First-principles data

## oxygen vacancy (V_O) close to the interface between amorphous La2O3 and amorphous SiO2, 0.5 Å into the a-La2O3 from interface 1
HSE06 hybrid DFT results
remark: one site in one model; a nearby site is lower; a lower state of another sort isn't counted; includes a wider rearrangement of the stack; a lower structure may be missing; this method missed its lab check
Et − Ev (+2/0), a-La2O3: 2.76 eV